First-principles data

Formula & Case & Theory & Remark & Result \\
\hline
cleavage of hydrogen from surface-bound CH$_{2}$CH$_{2}$N(CH$_{2}$)CH$_{2}$, with CH$_{2}$CHN(CH$_{2}$)CH$_{2}$ and H both staying adsorbed, on Ni$_{2}$Al$_{3}$(10$\bar{1}$1) terminated by aluminum & - & r2SCAN+rVV10//rev-vdW-DF2 & the same calculation in rev-vdW-DF2 missed its lab check & activation barrier from the adsorbed reactant 1.04 eV \\
surface reaction CH$_{3}$OH_ads → CH$_{2}$OH_ads + H_ads on Ru(0001) with 9.8 × 10¹⁴ cm⁻² of preadsorbed CO & 1.02 nm² of surface per periodic cell & rev-vdW-DF2 & this method missed its lab check on clean surfaces' barriers & activation barrier from the adsorbed reactant 1.15 eV; reverse activation barrier from the separately adsorbed products 0.97 eV; energy of the transition state less that on the clean surface, both relative to the gas 0.20 eV \\
surface step SiHN(CH$_{3}$)$_{2}$* → N(CH$_{3}$)$_{2}$* + SiH* on molybdenum/silicon-terminated tetragonal MoSi$_{2}$(110) & - & optB88-vdW//rev-vdW-DF2 & the same calculation in rev-vdW-DF2 missed its lab check & activation barrier from the adsorbed reactant 0.65 eV \\
Si$_{3}$H$_{8}$* dissociating to SiH$_{3}$SiH$_{2}$SiH$_{2}$* + H* on Co/Si-terminated CoSi(100) at 3.2 Me-amd/nm² & 1.56 nm² cell, Me-amd: N,N'-dimethylacetamidinate & RPBE//rev-vdW-DF2 & it may split as it lands; the layer has a lower arrangement that the search missed; the reactant is unbound in this method, so this means little & activation barrier from the adsorbed reactant 0.55 eV \\
the reaction HCOOH* → HCOO* + H* on Rh(211) precovered with 2.8 CH2CHCH2 per nm² & 1.07 nm² cell & r2SCAN+rVV10//rev-vdW-DF2 & the same calculation in rev-vdW-DF2 missed its lab check on clean surfaces' barriers; the slab's lower magnetic state isn't used & activation barrier from the adsorbed reactant 0.26 eV; reverse activation barrier from the separately adsorbed products 1.23 eV; energy of the transition state less that on the clean surface, both relative to the gas 0.35 eV \\
elementary step *HF → *F + *H on Ir(100) & - & RPBE//rev-vdW-DF2 & - & activation barrier from the adsorbed reactant 0.67 eV; energy of the transition state relative to the gas-phase reactant 0.63 eV \\
breakdown of CH$_{3}$N(CH)CH$_{2}$ already adsorbed on platinum (111) into CH$_{3}$NCH$_{2}$* and CH* & - & r2SCAN+rVV10//rev-vdW-DF2 & the same calculation in rev-vdW-DF2 missed its lab check & activation barrier from the adsorbed reactant 1.26 eV \\
the reaction SiH2Cl2* → SiH2Cl* + Cl* on Si-terminated IrSi(011) (axes b < a < c) precovered with 7.6 Si per nm² & 1.57 nm² cell & optB88-vdW//rev-vdW-DF2 & the same calculation in rev-vdW-DF2 missed its lab check on clean surfaces' barriers & activation barrier from the adsorbed reactant 0.51 eV; energy of the transition state relative to the gas-phase reactant 0.00 eV \\
elementary step SiH$_{3}$Cl* → SiH$_{3}$* + Cl* on RuSi(110) (CsCl structure, Ru/Si termination) precovered with 12.3 F nm⁻² & 0.97 nm² of surface per periodic cell & rev-vdW-DF2 & this method missed its lab check on clean surfaces' barriers; the surface itself rearranges; the layer rearranges into a lower form than its reference; an adsorbed state may be short-lived; it may split as it lands; the layer has a lower arrangement that the search missed; the barrier may be far too high, as the path may not begin at the reactant's lowest pose; counts from the reactant's rearranged layer; the top may be too high, as its layer is in a higher form than the reactant's; may include a further rebuilding of the surface; only an estimate, as no saddle converged & activation barrier from the adsorbed reactant 1.48 eV \\
reaction Al(CH3CH(CH2)CH3)2F* → Al(CH3CH(CH2)CH3)F* + CH3CH(CH2)CH3* on Al-terminated D023-ZrAl3(110) & - & r2SCAN+rVV10//rev-vdW-DF2 & the same calculation in rev-vdW-DF2 missed its lab check & activation barrier from the adsorbed reactant 0.03 eV; energy of the transition state relative to the gas-phase reactant -1.95 eV \\
MoF$_{5}$* → MoF$_{4}$* + F* on Mo(110) precovered with 10.7 O/nm² & 1.12 nm² of surface per periodic cell & rev-vdW-DF2 & this method missed its lab check on clean surfaces' barriers; the layer rearranges into a higher form than its reference, and a lower one may exist; an adsorbed state may be short-lived; it may split as it lands; the layer has a lower arrangement that the search missed; the barrier may be too high, as the path starts above the reactants' lowest state & activation barrier from the adsorbed reactant 0.99 eV \\
reaction AlH3(N(CH3)3)* → AlH2(N(CH3)3)* + H* on Al/Ir-terminated IrAl(110) precovered with 6.8 Cl per nm² & 1.02 nm² of surface per periodic cell & RPBE//rev-vdW-DF2 & it may split as it lands; the saddle has no imaginary mode on a rigid slab & activation barrier from the adsorbed reactant 0.07 eV \\